Computed values

formula  symmetry  system  theory  result
BaSrCa2As2O  I4mm, #107  -  r²SCAN  minimum optical phonon frequency ω_min at the Γ point (imaginary modes negative) 75.81 1/cm
MgAg2Cu  I4/mmm, #139  -  GGA-PBEsol  minimum optical phonon frequency ω_min at the Γ point (imaginary modes negative) 93.27 1/cm
ordered CdS0.4Se0.6  R3m, #160  (0001)-plane biaxial strain: +1%, cell clamped out of plane  HSE  minimum optical phonon frequency ω_min at the Γ point (imaginary modes negative) 27.43 1/cm
HgZn3OTe3  R3m, #160  -  SevenNet-l3i5 (machine-learned potential)  minimum optical phonon frequency ω_min at the Γ point (imaginary modes negative) -164.5 1/cm
Ti3MoCu2  P-3m1  -  GGA-PBEsol  minimum optical phonon frequency ω_min at the Γ point (imaginary modes negative) 90.79 1/cm; phonon-induced electrical resistivity parallel to the basal plane at room temperature 39.75 μΩ cm; c-axis ρe-ph at room temperature 41.10 μΩ cm; λe-ph 0.501; electronic mean free path ℓ at room temperature 2.597 nm
InGaS2Se  Cm  +2.25% biaxial strain in the (001) plane, other dimensions held  MACE-MPA-0 (machine-learned potential)  minimum optical phonon frequency ω_min at the Γ point (imaginary modes negative) 28.58 1/cm
Au2InGaO4  Pnnm, #58  -  PET-MAD-S 1.6+D3(BJ) (machine-learned potential)  minimum optical phonon frequency ω_min at the Γ point (imaginary modes negative) 35.02 1/cm; average lattice thermal conductivity at room temperature 14.20 W/(m K); mean phonon thermal conductivity κph at room temperature, excluding phonon-isotope scattering 14.22 W/(m K)
Cs2AuCdI  P4/nmm, #129  -  PET-OMat-S (machine-learned potential)  minimum optical phonon frequency ω_min at the Γ point (imaginary modes negative) 15.63 1/cm